| compound | symmetry | system | theory | cell length a [Å] | b-axis lattice constant [Å] | cell length c [Å] | mean dopant–neighbour distance over the 2 closest atoms [Å] | atomic volume change ΔΩ/Ω$_0$ [%] |
|---|---|---|---|---|---|---|---|---|
| Na$_3$BN$_2$ | No. 14 | Ge atom occupying a B lattice site, on 1 of 4 sublattice sites | PBE | 5.888 | 8.256 | 8.123 | 1.772 | 7.264 |